First-principles data

With DFT-r2SCAN, we obtain for HfPtSi in Pnma (remark: doubtful: it includes the strain energy of another functional's geometry) an E_f of -1.16 eV atom⁻¹.

Calculations on the (11-20) surface of InGaAl3As5 in R3m (8.2 Å film) with PW91 yield an IP of 5.16 eV.